Calculated properties

| Formula | Symmetry | System | Theory | Result |
|---|---|---|---|---|
| MnTi2S6 | P-3m1, #164 | (0001) surface, S termination above Ti, S, S and Mn | r2SCAN+rVV10 | outer atoms move out from slab middle (S) 0.00 Å |
| SnV4O12 | C2, #5 | (001) surface, O termination above a half layer of V and O | r2SCAN meta-GGA | outer atoms move out from slab middle (O) 0.16 Å |
| C15 ZrZn2 | Fd-3m, #227 | (100) surface, a half layer of Zr termination above 2 Zn | r2SCAN meta-GGA | outer atoms move out from slab middle (Zr) -0.25 Å |
| MgHg4S5 | I-4m2, #119 | (1110) surface, MgHg4S5 termination above MgHg4S5 | r2SCAN+rVV10 | outer atoms move out from slab middle (S) 0.17 Å; outer atoms move out from slab middle (Mg) -0.47 Å |